the aqueous conversion of [Cu(CH4N2O)(H2O)2]⁺ (T-shaped, singlet, ligand bound by 1 carbonyl O) to [Cu(CH4N2O)(H2O)]⁺ (linear, singlet, ligand bound by 1 carbonyl O) (balanced by liquid water; ligand, in any protonation state: urea) was studied in ωB97M-V/SMD//B3LYP-D4 with 12 explicit outer waters and a learned potential's vibrations (remark: not checked against measurements; unsure by about 10 kJ/mol), where its ΔG° at 25 °C equals 25.0 kJ/mol.